Computed values

gallium telluride (GaTe), 2D slab, at the lattice parameters of GaSe; PW91; electron affinity (EA) 3.7 eV